PBE predicts that an ultrathin sheet of HfS2 (uniaxial Δa/a0 = -2%, with a the shortest lattice vector) has an E_strain of 3.880 meV atom⁻¹ and a uniaxial membrane stress (negative in compression) of -1.644 N/m.
PBEsol gives Cs2AgTiF6 in Fm-3m (keeping the Rb2AgTiF6 lattice) a theoretical band-gap energy of 0.0 eV.